amorphous indium gallium oxide with an atomic In:Ga ratio of 1:5, Ga atom (bonded to 4 O; 3.89 Å from the defect) at interstitial H (charge +1; as a hydroxyl; nearest metals Ga at 2.3 Å, Ga at 2.4 Å, Ga at 2.5 Å, Ga at 2.8 Å and Ga at 3.4 Å) by HSE06 on r2SCAN geometries (remark: such values missed their lab check; a learned potential made the glass; includes a lasting rearrangement of the glass) => gallium-71 quadrupolar coupling C_Q 10.8 MHz